{"formula": "Ti₂MoAu", "sg": "Fm3̄m", "xc": "r²SCAN+SOC", "density of states within about 0.2 eV of the Fermi energy [states/eV per atom]": 0.892, "average Fermi velocity [10⁵ m/s]": 3.076}
{"formula": "(100) HfZr₂N surface", "sg": "Cmc2₁", "case": "6.4 Å slab", "xc": "rev-vdW-DF2", "density of states within about 0.2 eV of the Fermi energy [states/eV per atom]": 0.952}